According to HSE06@PBE, Ga5P2As2Sb in Cm (-4.5% biaxial strain in the (001) plane) has a calculated smallest direct gap of 1.157 eV.